Computed values

[r²SCAN+U] SrNiTeO6 in P312: mean longitudinal polar phonon = 47 meV
[r²SCAN+rVV10 and r²SCAN] rhombohedral AsLaSrTe in No. 160: mean longitudinal polar phonon = 23 meV